| Compound | Space group | System | Theory | Remark | Result |
|---|---|---|---|---|---|
| ordered K2Si0.5Ge0.5P2 | I222, #23 | - | GGA-PBEsol | - | lowest optical phonon frequency at Γ (imaginary shown as negative) 75.89 cm^-1; ε∞ (isotropic average) 5.910; zero-frequency electronic refractive index (directional average) 2.431 |
| SnCd3SSe3 | R3m | at 0.5 GPa | SevenNet-l3i5 (machine-learned potential) | - | lowest optical phonon frequency at Γ (imaginary shown as negative) 32.96 cm^-1 |
| perovskite AlTi3C | - | ε_[110] = +2.25%, uniaxial | GGA-PBEsol | - | lowest optical phonon frequency at Γ (imaginary shown as negative) 218.8 cm^-1 |
| YZr2Rh3 | P4/mmm | - | GGA-PBEsol | - | lowest optical phonon frequency at Γ (imaginary shown as negative) 61.38 cm^-1 |
| RhIr2Fe | I-4m2, #119 | at 4 GPa | HSE | - | lowest optical phonon frequency at Γ (imaginary shown as negative) 141.9 cm^-1 |
| TlSiS3 | P-31m, #162 | - | r²SCAN+D3(BJ) | - | lowest optical phonon frequency at Γ (imaginary shown as negative) 28.88 cm^-1 |
| CsCl2 | C2/m, #12 | - | HSE | - | lowest optical phonon frequency at Γ (imaginary shown as negative) 22.39 cm^-1 |
| Sn5Cu | Cmmm, #65 | in the AgSn5 lattice | r²SCAN | - | lowest optical phonon frequency at Γ (imaginary shown as negative) -72.19 cm^-1 |
| Rh3Cd | P63/mmc | - | HSE | - | lowest optical phonon frequency at Γ (imaginary shown as negative) 75.65 cm^-1 |
| Pt2Ti2Ca | I4/mmm, #139 | - | GGA-PBEsol | - | lowest optical phonon frequency at Γ (imaginary shown as negative) 109.0 cm^-1 |
| NBT | R3, #146 | in the NaBiHf2O6 lattice | HSE03+SOC | doubtful | lowest optical phonon frequency at Γ (imaginary shown as negative) -28.13 cm^-1 |
| AlCaNO | Pmc21, #26 | - | MACE-MPA-0 (machine-learned potential) | - | lowest optical phonon frequency at Γ (imaginary shown as negative) 121.3 cm^-1 |
| aluminium diboride | P6/mmm, #191 | ε_[0001] = +0.5%, uniaxial | MACE-MPA-0 (machine-learned potential) | - | lowest optical phonon frequency at Γ (imaginary shown as negative) 244.1 cm^-1 |
| In3ZrHf2Mg6 | C2/m, #12 | at 2 GPa | GGA-PBEsol | - | lowest optical phonon frequency at Γ (imaginary shown as negative) 77.92 cm^-1 |
| AlIn5N6 | P31m, #157 | - | r²SCAN | - | lowest optical phonon frequency at Γ (imaginary shown as negative) 96.50 cm^-1; lattice thermal conductivity (κxx + κyy + κzz)/3 at 300 K 52.04 W m⁻¹ K⁻¹; κ_lat ⊥ c at 300 K 49.79 W m⁻¹ K⁻¹; c-axis phonon thermal conductivity κph at T = 300 K 56.55 W m⁻¹ K⁻¹; κl,avg (300 K, no isotope scattering) 52.35 W m⁻¹ K⁻¹ |
| OsNbSb | F-43m, #216 | - | PET-OMat-S (machine-learned potential) | - | lowest optical phonon frequency at Γ (imaginary shown as negative) 180.4 cm^-1; lattice thermal conductivity (κxx + κyy + κzz)/3 at 300 K 21.30 W m⁻¹ K⁻¹; κl,avg (300 K, no isotope scattering) 21.61 W m⁻¹ K⁻¹ |